Simulation summary

## NbWS3Se (P3m1), -1.5% biaxial strain in the (0001) plane
LDA results
DOS within ~0.2 eV of E_F: 0.447 states/eV per atom

## antiperovskite Cr3GaN (Pm-3m)
LDA results
DOS within ~0.2 eV of E_F: 0.952 states/eV per atom
shear modulus (VRH average): 134.1 GPa
VRH Young's modulus: 347.6 GPa
second-order elastic constant C11: 567.9 GPa
second-order elastic constant C12: 143.2 GPa
second-order elastic constant C44: 97.65 GPa

## L10 NiPd (P4/mmm), +3.6% shear strain between [100] and [001]
PBEsol results
DOS within ~0.2 eV of E_F: 1.637 states/eV per atom
Fermi velocity averaged over the Fermi surface: 2.817 10⁵ m/s
spin polarization P close to the Fermi level: -72.89 %
highest spin moment of any atom: 0.778 Bohr magnetons
energy relative to the unstrained structure: 6.256 meV per atom
shear stress: 4.380 GPa

## NbTi3C4 (Pmmm), +2.4% biaxial strain in the (001) plane
PBEsol results
remark: doubtful: the k-mesh, or the interpolation on it, may be too coarse
DOS within ~0.2 eV of E_F: 0.258 states/eV per atom

## rock-salt NbC (Fm-3m)
PBE results
DOS within ~0.2 eV of E_F: 0.372 states/eV per atom
Fermi velocity averaged over the Fermi surface: 8.023 10⁵ m/s
shear modulus (VRH average): 202.1 GPa
VRH Young's modulus: 495.6 GPa
second-order elastic constant C11: 663.5 GPa
second-order elastic constant C12: 121.0 GPa
measured: shear modulus = 188 GPa (B1, 300 K), Young's modulus = 580 GPa, C11 = 620 GPa (rock salt, single crystal), C12 = 200 GPa (rock salt, single crystal)

## Ni4SiGe3 (Pm), +2% biaxial strain in the (001) plane, other dimensions held
TPSS results
DOS within ~0.2 eV of E_F: 0.309 states/eV per atom

## Zr2MoCN2 (P3m1)
PBEsol results
DOS within ~0.2 eV of E_F: 0.401 states/eV per atom

## NbPtSe4 (P2/m)
GFN1-xTB (tight binding) results
DOS within ~0.2 eV of E_F: 1.083 states/eV per atom
shear modulus (VRH average): 21.73 GPa
VRH Young's modulus: 58.78 GPa

## Pb2ZrNbO6 (Pmm2)
optB88-vdW results
DOS within ~0.2 eV of E_F: 0.374 states/eV per atom

## MoAs (P63/mmc)
PBEsol results
DOS within ~0.2 eV of E_F: 0.509 states/eV per atom
Fermi velocity averaged over the Fermi surface: 5.193 10⁵ m/s

## NbIr (Pmma)
TPSS results
DOS within ~0.2 eV of E_F: 0.988 states/eV per atom
Fermi velocity averaged over the Fermi surface: 4.131 10⁵ m/s

## Ti2CSi (Pmm2)
r2SCAN results
DOS within ~0.2 eV of E_F: 0.488 states/eV per atom
Fermi velocity averaged over the Fermi surface: 2.588 10⁵ m/s

## TiW2 (Fmmm)
PBEsol results
DOS within ~0.2 eV of E_F: 0.978 states/eV per atom
Fermi velocity averaged over the Fermi surface: 4.627 10⁵ m/s

## D019 Ti3Sn (P63/mmc)
WC results
DOS within ~0.2 eV of E_F: 1.030 states/eV per atom

## LaAu3SiAl (P2/m), -1.5% uniaxial strain along [100]
PBE results
DOS within ~0.2 eV of E_F: 0.384 states/eV per atom
energy relative to the unstrained structure: 1.560 meV per atom
σ_uniaxial (tensile > 0): -1.672 GPa

## CoPdNiSi6 (Imm2), +1.6% uniaxial strain along [010]
SCAN results
DOS within ~0.2 eV of E_F: 0.151 states/eV per atom

## Hf2VS4Se2, atomically thin sheet
LDA results
DOS within ~0.2 eV of E_F: 0.506 states/eV per atom
spin polarization P close to the Fermi level: 88.74 %
highest spin moment of any atom: 1.019 Bohr magnetons

## Cr3Ge (Pm-3n), -2% uniaxial strain along [110]
r2SCAN results
DOS within ~0.2 eV of E_F: 0.706 states/eV per atom
energy relative to the unstrained structure: 5.486 meV per atom
σ_uniaxial (tensile > 0): -7.595 GPa

## PtNiGeSi (P21/m), -0.75% biaxial strain in the (100) plane
PBEsol results
DOS within ~0.2 eV of E_F: 0.338 states/eV per atom

## ScTiCN (R3m)
PBEsol results
DOS within ~0.2 eV of E_F: 0.114 states/eV per atom

## Ru3Ir (P-3m1), +2% biaxial strain in the (11-20) plane
vdW-DF-cx results
DOS within ~0.2 eV of E_F: 0.895 states/eV per atom

## TiNbGe2Si2 (C2), +1.6% biaxial strain in the (100) plane, other dimensions held
revPBE results
DOS within ~0.2 eV of E_F: 0.317 states/eV per atom

## Pt3TeSSe4 (Cm)
rev-vdW-DF2 results
DOS within ~0.2 eV of E_F: 0.222 states/eV per atom

## La2TiFeO6 (P4/mmm)
PBEsol results
DOS within ~0.2 eV of E_F: 0.395 states/eV per atom
spin polarization P close to the Fermi level: -59.56 %
highest spin moment of any atom: 1.658 Bohr magnetons

## La2Ni2I (P-6m2), -2.25% biaxial strain in the (11-20) plane, other dimensions held
PBE results
DOS within ~0.2 eV of E_F: 0.941 states/eV per atom
energy relative to the unstrained structure: 9.460 meV per atom
direction-averaged in-plane stress σ_ip (positive for tension): -2.757 GPa

## Au3Ag3Sn2 (Pmm2)
WC results
DOS within ~0.2 eV of E_F: 0.309 states/eV per atom

## NbReS4 (P-6m2)
r2SCAN results
DOS within ~0.2 eV of E_F: 0.534 states/eV per atom
spin polarization P close to the Fermi level: 21.94 %
highest spin moment of any atom: 0.489 Bohr magnetons

## MoTiN2 (P4/mmm)
r²SCAN+rVV10 results
remark: doubtful
DOS within ~0.2 eV of E_F: 0.568 states/eV per atom

## TaTi2VSi4 (Pmm2), at 12 GPa
LDA results
DOS within ~0.2 eV of E_F: 0.569 states/eV per atom

## HfTiSi2 (P21/m)
WC results
DOS within ~0.2 eV of E_F: 0.283 states/eV per atom

## NiAs-type CrTe, -2% biaxial strain in the (0001) plane
PBEsol results
DOS within ~0.2 eV of E_F: 0.743 states/eV per atom
Fermi velocity averaged over the Fermi surface: 3.594 10⁵ m/s
spin polarization P close to the Fermi level: 33.46 %
highest spin moment of any atom: 2.948 Bohr magnetons
energy relative to the unstrained structure: 6.356 meV per atom
direction-averaged in-plane stress σ_ip (positive for tension): -2.265 GPa
measured: unstrained CrTe (NiAs type, P63/mmc): ordered moment = 2.45 μB (for Cr)

## NaCl-type YP
AM05 results
DOS within ~0.2 eV of E_F: 0.116 states/eV per atom